Simulation summary

[HSE] C interstitial near the nitrided SiO2/4H-SiC interface on the polar (0001) and (000-1) faces, 0.4 Å into the 4H-SiC from interface 1, the Si face, (0001), of 4H-SiC against nitrided SiO2, bonded to 4 Si at charge +2, bonded to 4 Si at charge -2 (remark: one site in one model; the defect moves or rebonds away from this site; a charge may be bound only by the small cell; its depth differs with its charge; this method missed its lab check): effective correlation energy U (charge +1) = 0.73 eV